CsGeI<sub>3</sub>(011) surface (P2<sub>1</sub>2<sub>1</sub>2<sub>1</sub>, No. 19) by r²SCAN → surface energy 0.1 J/m2